1. monoclinic ordered Hf0.5Ti0.5TaO4 (Cm, No. 8): SG4 density of states within about 0.4 eV of the Fermi level 0.276 states/eV per atom
2. L12 TaCo3 (Pm-3m, No. 221), Sn(Ta) center, site fraction 1/8: PBEsol density of states within about 0.4 eV of the Fermi level 1.177 states/eV per atom